Computed values

Compound	Symmetry	Theory	Result
K3UNb2O9	P-3m1, No. 164	r2SCAN+U	mean Bader basin volume (K) 16.5 Å³; mean Bader basin volume (U) 15.0 Å³; mean Bader basin volume (Nb) 9.0 Å³; mean Bader basin volume (O) 13.8 Å³
Li3MnSbO6	C2, No. 5	r2SCAN+U	hole mass (at 2° from [101]) 2.4 m_e; hole mass (along [10−1]) 15 m_e; hole mass (along b) 26 m_e
K3CoF6	C2/m, No. 12	r2SCAN+U	field gradient Vzz (Co) 23.9 ×10²¹ V/m²; field gradient's asymmetry (Co) 0.12; quadrupole coupling size (Co) 242 MHz; highest NQR line (Co) 51.8 MHz
C11H14O8	P21, No. 4	r2SCAN + SOC	valence spin splitting 0.00 meV; conduction spin splitting 0.00 meV
CaNi5Al7	Imm2, No. 44	r2SCAN meta-GGA	width of hyperbolic range 0.00 eV; mean interband ε2 from 800 to 2500 nm 49
AgTeS2	Pmn21, No. 31	r2SCAN+rVV10	states at Fermi level with spin-orbit coupling 0.18 per eV per atom
C14H13NO3S	P-1, No. 2	r2SCAN+rVV10	volume 9.2 Å³/atom
Fe2Ni	Pnma	r2SCAN meta-GGA	states at the Fermi level 0.62 per eV per atom
Nb6Mo5Co	Immm, No. 71	r2SCAN meta-GGA	states at the Fermi level 0.61 per eV per atom
Ti4Ru7Sb6	Im-3m	r2SCAN meta-GGA	mean Bader charge (Ti) 1.44 e; mean Bader charge (Ru) -0.70 e; mean Bader charge (Sb) -0.14 e
CaScNpO6	P-31c, No. 163	r2SCAN shifted to the HSE06 gap	refractive index at long wavelengths 2.07; electronic permittivity 4.30; refractive index at 589 nm 2.15; birefringence at long wavelengths 0.182; birefringence at 589 nm 0.201; Abbe number 18
LuYN2	R-3m, No. 166	r2SCAN + SOC	valence spin splitting 0.00 meV; valence spin splitting coefficient α 0.00 eV Å; conduction spin splitting 0.00 meV; conduction spin splitting coefficient α 0.00 eV Å